Simulation summary

Rh2GeSi in P21/m, (011) surface by PET-MAD, on a structure that it relaxed and DFT didn't -> MLIP adsorption energy of COOH (MLIP-relaxed structure) -1.48 eV, MLIP adsorption energy of HCOO (MLIP-relaxed structure) -2.10 eV, COOH adsorption energy minus HCOO adsorption energy, relaxed and evaluated with a machine-learned interatomic potential 0.62 eV